Compound	Case	Method	Remark	Result
α-cristobalite SiO2(101) with 4.9 single silanols per nm²	band of the B-O stretch of O bonded to B and Si (mixed with the symmetric B-O stretch of OH bonded to B; one mode per cell) at the reacting site before the step B-O-H* + Hf(NMe2)4 → B-O-Hf(NMe2)3* + HNMe2 (earlier: BCl3 binds at O-H and loses Cl as HCl, then H2O replaces the grafted group's Cl with OH, releasing HCl (twice)), 1.6 nm² cell	DFT-PBEsol	not checked against measurements; rough, from few k-points	total in-plane IR intensity per cell (both components added) 350 km/mol
Si(100)-(2×1):H,NH<sub>2</sub> (one of each per dimer, NH<sub>2</sub> at the same end of every dimer in a row)	band of the antisymmetric N-H stretch of NH2 bonded to Si (3 modes per cell) at the reacting site before the step N-H* + SiMe3(NMe2) → N-SiMe3* + HNMe2, 1.2 nm² cell	rev-vdW-DF2	not checked against measurements	infrared intensity I<sub>⊥</sub> (per cell, field perpendicular to the surface plane) 2.6 km/mol